- Al(OEt)3 adsorbed on α-cristobalite SiO2(101) with 4.9 single silanols per nm², associative (non-dissociative) adsorption at 0.61 nm⁻²: RPBE-D3//r²SCAN+rVV10 (remark: the same calculation in r2SCAN+rVV10 missed its lab check; counts from the monomer, though the vapour can be largely dimers) electronic adsorption energy ΔE_ads, exothermic negative -1.76 eV
- CO/Si(100)-(2×1) with NH2 and H on opposite ends of each dimer and every NH2 on the same side of the row, associative (non-dissociative) adsorption at 0.85 nm⁻²: ωB97M-V//r²SCAN+rVV10 (remark: not checked against measurements; at best metastable, as a reacted form is lower in r2SCAN+rVV10) electronic adsorption energy ΔE_ads, exothermic negative -0.15 eV